Calculated properties

Formula, Space group, Theory, Result
MgBe₃O₄, Pmn2₁, HSE06 hybrid DFT, magnetic moment 0.0 μB per atom
La3Mg4Sb5O21, C2, HSE06 hybrid DFT, calculated band gap 3.2 eV
InTe₂, C2/m, r2SCAN+rVV10, magnetic moment 0.0 μB per atom
Sc₆Ni₁₂Cu₆Ga₁₄Ge, Pmm2, r2SCAN meta-GGA, shear modulus 69 GPa; Young's modulus 177 GPa